Within r2SCAN, AlY3Se6 (Cmc2_1) is found to have a total magnetic moment per atom of 0.00 μB/atom.

Zr7Sc (P-6m2) (spin-orbit: if heavy) was studied in isotropic Eliashberg theory in r2SCAN, where its T_c (isotropic Migdal–Eliashberg) equals 0.2 K.

Within r2SCAN, Ni2VP3 (Pmc2_1) is found to have a bandwidth of hyperbolic dispersion of 0.00 eV, a CIE 1976 a,b chroma of 2, a L* of 75, an a* of 0.00, a b* of 2.3 and a plasma energy (minimum over polarisation directions) of 2.58 eV.

Zn2K2O3 (P2_1/c) was studied in r2SCAN, where its total magnetic moment per atom equals 0.00 μB/atom.